{"compound": "[TiCl(OH)(H2O)4]²⁺(aq) ⇌ [TiOCl(H2O)4]⁺(aq) + H⁺(aq)", "method": "ωB97M-V/SMD//B3LYP-D4 with 12 explicit outer waters plus a DLPNO-CCSD(T) correction found without them", "remark": "the same calculation in ωB97M-V/SMD missed its lab check; the method's mean absolute error on like measurements is 1.9 log units", "acid ionization constant (pK_a) at 25 °C": -8.1}
{"compound": "gaseous Si2H5Cl", "system": "name: chlorodisilane", "method": "B2GP-PLYP-D3(BJ)//ωB97X-D3(BJ)", "IP_vert [eV]": 10.35, "adiabatic ionization energy (AIE) [eV]": 9.45, "adiabatic electron affinity (EA_a) [eV]": 0.07}
{"compound": "Co(Me-amd) adsorbed on Co(0001)", "system": "Me-amd: N,N'-dimethylacetamidinate", "method": "rev-vdW-DF2", "q_ads (Bader) [e]": -0.23, "work function shift on adsorption at 1 adsorbate per 0.85 nm² [eV]": -1.75, "highest-frequency harmonic mode of the adsorbate [cm^-1]": 3078}
{"compound": "alpha-Si3N4", "system": "B_i defect", "method": "HSE", "remark": "a lower state may be missing; this method missed its lab check", "upper limit of the stable charge-state range [e]": 3, "lowest charge state that is stable [e]": -3}
{"compound": "reaction [Fe(H2O)6]³⁺ + C2H2O2S²⁻ ⇌ [Fe(C2H2O2S)(H2O)4]⁺ + 2 H2O in aqueous solution", "system": "ligand, in any protonation state: thioglycolate", "method": "r2SCAN-D4/SMD//B3LYP-D4 with no outer waters", "remark": "the same calculation in ωB97M-V/SMD missed its lab check; the method's mean absolute error on like measurements is 8.8 log units; a ligand is largely a radical, so the oxidation state is only formal", "log10 of the stability constant at 25 °C": 45.6}
{"compound": "SiN(C(CH3)(NCH3))(CH3)* + H* formation from SiHN(C(CH3)(NCH3))(CH3)* on (111)-oriented, Ni/Si-terminated NiSi", "method": "rev-vdW-DF2", "remark": "the surface itself rearranges", "length of the breaking Si-H bond in the transition state [Å]": 1.95, "abs(ν_imag) at the TS, rigid slab [cm^-1]": 390, "net QTAIM charge on the adsorbate in the transition state [e]": -0.63}
{"compound": "clean Mo(110)", "system": "reaction Mo(cht)(CO)3 → Mo(cht)(CO)2* + CO* (Mo(cht)(CO)3 = tricarbonyl(cycloheptatriene)molybdenum) at a full inhibitor layer of pyridine (bound by pyridine → C5H4N* + ½ H2; 4.6 per nm²), less one molecule per cell,, 1.54 nm² cell", "method": "r2SCAN+rVV10", "remark": "not checked against measurements; from a constrained structure, not a true saddle; the inhibitors move aside, over an unknown barrier; the top may be a constrained point on the way into the layer", "transition-state energy relative to the separated reactants [eV]": 0.56, "change in transition-state energy due to the inhibitor (inhibited − uninhibited, most favorable site on each) [eV]": 6.17}
{"compound": "low-density amorphous InGaZnO4 (5.53 g/cm³)", "system": "O atom (bonded to 2 In and 2 Zn at 1.89 to 2.21 Å), defect-free, quenched sample 5", "method": "HSE06 on r2SCAN geometries", "remark": "such values missed their lab check; a learned potential made the glass", "¹⁷O quadrupolar coupling constant C_Q [MHz]": 1.71}
{"compound": "two-atom system of uncharged Na and Ge in free space", "system": "lowest electronic state found, classical scattering by the repulsive part of the potential, Ge striking Na at rest, by laboratory energy", "method": "scalar-relativistic r2SCAN", "remark": "not checked against measurements", "elastic stopping cross section at 416 eV [eV Å²]": 435, "elastic stopping cross section at 1248 eV [eV Å²]": 776, "elastic stopping cross section at 4159 eV [eV Å²]": 1240, "elastic stopping cross section at 12478 eV [eV Å²]": 1690}
{"compound": "TiN(001)/m-HfO2(010)/TiN(001) (+7.5 O/nm²)", "system": "O atom (bonded to 3 Hf at 2.07 to 2.23 Å and 1 La at 2.30 Å; bonded to the added La; 4.8 Å into the monoclinic HfO2(010) from the electrode's outer plane) at La on Hf's site (3.0 Å into the monoclinic HfO2(010) from the electrode's outer plane) in a stack", "method": "PBEsol ΔSCF on r2SCAN geometries", "remark": "atoms' shifts narrowly missed their lab check; one small model of the interface; includes a wider rearrangement of the stack; the shift's zero is unsure by a few tenths of an eV", "O 1s XPS chemical shift relative to the average binding energy 3–5.5 Å from the metal electrode in defect-free monoclinic HfO2(010) [eV]": -0.36, "O 1s binding energy shift due to initial-state effects, taking as reference the mean line 3 to 5.5 Å from the metal in the defect-free monoclinic HfO2(010) film [eV]": -0.38, "total minus initial-state O 1s binding-energy shift, both referenced to the average 3–5.5 Å from the metal in monoclinic HfO2(010) without the defect [eV]": 0.02}
{"compound": "Ge", "space_group": "Fd-3m", "system": "in uniaxial strain normal to (111), lateral lattice held", "method": "GGA-PBEsol", "remark": "not checked against measurements", "theoretical strength in uniaxial strain, taken at the first true-stress peak [GPa]": 13.6, "engineering strain corresponding to the ideal tensile strength [%]": 18}
{"compound": "rocksalt-TiC(001)/fcc-Rh(111) interface", "system": "listed from the bottom up, matched at 10:15 surface cells, strained by up to 1%, each crystal's close-packed rows turned from the last one's by 4°", "method": "PBEsol + Landauer transport", "remark": "the same calculation in r2SCAN missed its lab check on sharp joins of pure metals; an idealized interface", "resistance-area product [fΩ m²]": 3.58, "mean electron reflectivity (incidence from the lower TiC) [%]": 39.9, "average reflection probability R for electrons incident from the upper Rh side [%]": 91.7, "Landauer conductance divided by cross-sectional area [×10¹⁵ S/m²]": 0.1837}
{"compound": "free-standing ZrO2 slab (parent phase: non-polar orthorhombic Pbcn, orientation: (100), cation layers: 6)", "system": "indexed on a 5.0 × 5.6 × 5.2 Å cell, in-plane lattice relaxed, with areas as cut, bare", "method": "HSE06 on r2SCAN+rVV10 geometries", "remark": "not checked against measurements; the Pbcn crystal isn't quite a minimum; the film left that phase as it relaxed, and what it became depends on the search", "slab energy in excess of the bulk crystal divided by the total area of both surfaces [J m-2]": 1.498, "energy with respect to the bulk monoclinic (P21/c) phase [meV per cation]": 565.7, "vacuum-level difference ΔE_vac between the two sides (absolute value) [eV]": 0.25}
{"compound": "surface decomposition of N(CH3)2* to CH3NCH2* + H* on the Al termination of Al3Ta(110)", "method": "harmonic transition-state theory on RPBE//rev-vdW-DF2", "log10 of the forward rate constant in s⁻¹ at 200 °C": 0.6, "log10 of the forward rate constant in s⁻¹ at 300 °C": 2.9, "log10 of the forward rate constant in s⁻¹ at 400 °C": 4.5, "log10 of the site-normalized backward rate constant in s⁻¹ at unit coverages, 300 °C": 12.2}
{"compound": "alpha-GeTe", "system": "Bi_Te defect, in the growth that favours it most, with chemical potentials relative to the elements of -0.68 eV for Bi and -0.08 eV for Te", "method": "r2SCAN+rVV10 with HSE06 band edges + a hydrogenic model with r2SCAN's band mass", "remark": "not checked against measurements", "E_form at the VBM (q = 0) [eV]": 1.61}
{"compound": "gas-phase dissociation GaMe2(OMe)⁺ → GaMe(OMe) + CH3⁺", "method": "ωB97M-V//ωB97X-D3(BJ)", "remark": "not checked against measurements", "0 K dissociation energy [eV]": 4.12}
{"compound": "interstitial S inside the layer in free-standing monolayer 2H-MoS2", "method": "HSE", "remark": "the same atoms are lower as another defect; a charge is only barely stable; such values missed their lab check", "(2+/+) level relative to the valence band maximum [eV]": 0.09, "(2+/+) level's depth below the conduction band minimum [eV]": 2.13, "CTL (+2/+1) w.r.t. vacuum [eV]": -6.28}
{"compound": "N-substituted 2H-WS2 (P63/mmc, 2.08% of S replaced, N_N = 7.7×10²⁰ cm⁻³)", "system": "bulk layered crystal, periodic array of neutral dopants, at the undoped r2SCAN+rVV10 lattice, no spin-orbit coupling", "method": "LAK on r2SCAN+rVV10 geometries", "remark": "the same calculation in HSE06 missed its lab check", "calculated band gap change of the undoped host at the same hole concentration in a jellium background [eV]": 0.003, "optical mass of the pristine host at the same hole density with compensating jellium [m₀]": 0.777, "unscreened plasma energy of the undoped host at the same hole concentration with a jellium background [eV]": 1.17}
{"compound": "C4H4O4(aq) ⇌ H⁺(aq) + C4H3O4⁻(aq)", "system": "ligand, in any protonation state: maleate", "method": "r2SCAN-D4/SMD//B3LYP-D4 with no outer waters and a literature proton hydration energy", "remark": "the same calculation in ωB97M-V/SMD missed its lab check; the method's mean absolute error on like measurements is 3.4 log units", "acid ionization constant (pK_a) at 25 °C": 3.1}
{"compound": "carbon-doped ZrO2 in the polar Pca2_1 phase, C on 6.25% of cation sites", "system": "stress-free, one quasi-random Zr30C2O64 cell, uniform polarization reversal with oxygen crossing the cation planes, through Pbcm", "method": "DFT-LDA", "remark": "not checked against measurements", "ferroelectric switching energy barrier [meV per formula unit]": 207.4, "energy offset of the reversed-polarization state from the starting state, without dopant migration [meV per formula unit]": 0.1, "half of the polarisation reversal 2P_s along the c-axis [μC/cm2]": 71.6}
{"compound": "second intermediate in the aqueous cleavage of the Si-Ge bond of SiH(GeH3)(SiH3)-GeH3 (a cluster model of SiGe) by F⁻", "system": "3 further explicit waters, etchant at 1 mol/L, associative path; at this point: with the bond broken and a new group on the center", "method": "ωB97M-V/SMD//B3LYP-D4", "Wiberg index of the scissile Si–Ge bond to the leaving group": 0.08, "intrinsic atomic orbital (IAO) charge on the Si center [e]": 0.68, "IAO charge on the leaving Ge [e]": -0.29, "Wiberg index of the Si–F bond just formed": 0.51}
{"compound": "Ag_i in amorphous Ti38B25N37", "system": "relaxed from the largest voids, mean over sites", "method": "PBEsol on r2SCAN geometries", "remark": "not checked against measurements; a learned potential made the glass", "solution energy relative to bulk Ag [eV]": 1.60}
{"compound": "Ga in place of one Si atom in the top plane of the Si-terminated tetragonal MoSi2(112) surface", "method": "r2SCAN+rVV10 on rescaled rev-vdW-DF2 geometries", "remark": "the same calculation in rev-vdW-DF2 missed its lab check on pure metals", "formation energy of substitutional Ga at the Si site relative to GaH3(g) − 3/2 H2(g) and Si(s) [eV]": -1.82, "ΔE_seg (this site minus the equivalent site at 4.4 Å depth) [eV]": -0.84}
{"compound": "a-InGaZnO (In:Ga:Zn = 4:1:1)", "system": "O atom (bonded to 3 In and 1 Ga at 2.03 to 2.39 Å), defect-free, quenched sample 4", "method": "r²SCAN", "remark": "such values missed their lab check; a learned potential made the glass", "¹⁷O quadrupolar coupling constant C_Q [MHz]": 1.51, "asymmetry ηQ of the quadrupole coupling tensor": 0.77}
{"compound": "clean Cu(111)", "system": "reaction RuO4 → RuO3* + O* at a full inhibitor layer of butylphosphonic acid (bound by BuPO3H2 → PC4H10O3* + ½ H2; 5.4 per nm²), less one molecule per cell,, 1.48 nm² cell, gas at 10 Pa", "method": "transition-state theory on r2SCAN+rVV10", "remark": "not checked against measurements; from a constrained structure, not a true saddle; the inhibitors move aside, over an unknown barrier; the reference layer relaxed to a lower form; the top may be a constrained point on the way into the layer; with estimated vibrations", "log10 of the reverse rate constant in s⁻¹ at 250 °C": -1.3}
{"compound": "Li-V co-doped wurtzite AlN with 4.17% Li and 4.17% V on the cation sites", "system": "stress-free, one quasi-random Al44Li2V2N48 cell, single domain", "method": "HSE", "remark": "not checked against measurements", "piezoelectric modulus e33 [C/m²]": 1.62, "piezoelectric modulus e31 [C/m²]": -0.56, "piezoelectric modulus e15 [C/m²]": -0.26, "e31,eff of a substrate-clamped thin film [C/m²]": -1.08}
{"compound": "aqueous [In(C2H6O7P2)(OH)(H2O)3]", "system": "octahedral, singlet, ligand bound by 2 phosphoryl O, protonated at alcohol O and phosphoryl O ×2; ligand, in any protonation state: 1-hydroxyethane-1,1-diphosphonate", "method": "B3LYP-D4/C-PCM with no outer waters", "distance from the most positive H to its bonded O atom [Å]": 0.973, "zero-point energy correction [kJ mol⁻¹]": 510.1, "coordination number of In": 6}
{"compound": "Si-O bond-breaking step in wet etching of low-k SiCOH (modeled by the Si(OSiH3)2(CH3)-OSiH3 cluster) by HCl in water", "system": "3 further explicit waters, etchant at 1 mol/L, its parts already together, an alternative to the lowest path found, associative path", "method": "ωB97M-V/C-PCM//B3LYP-D4", "remark": "this method missed its lab check", "effective activation Gibbs energy at 25 °C (maximum rise above the lowest preceding minimum, reactants included) [kJ mol⁻¹]": 90.5}
{"compound": "gaseous SiF3(NSi2H6)", "system": "NSi2H6: disilylamido", "method": "PBE0-D3(BJ)", "d_Si-F (central atom-ligand bond) [Å]": 1.575, "d_Si-N (central atom-ligand bond) [Å]": 1.681, "IAO partial charge of the central Si atom [e]": 1.99, "atoms-in-molecules (AIM) charge of the central Si atom [e]": 3.29}
{"compound": "W", "space_group": "Pm-3n, #223", "system": "interstitial Cu diffusion", "method": "r²SCAN", "remark": "not checked against measurements; activation energies built on it missed their lab check", "migration barrier in all three dimensions [eV]": 0.54}
{"compound": "two-atom system of uncharged Zn and Hg in free space", "system": "lowest electronic state found, classical scattering by the repulsive part of the potential, by centre-of-mass energy", "method": "scalar-relativistic Hartree-Fock", "remark": "not checked against measurements", "MTCS at 100 eV [Å²]": 4.81, "MTCS at 300 eV [Å²]": 3.08, "MTCS at 1000 eV [Å²]": 1.71, "MTCS at 3000 eV [Å²]": 0.956}
{"compound": "process TeO2Cl2(g) + e⁻ → TeOCl2(g) + O⁺(g) + 2e⁻", "method": "ωB97M-V//ωB97X-D3(BJ)", "remark": "not checked against measurements", "thermochemical threshold Eth(0 K) [eV]": 15.68}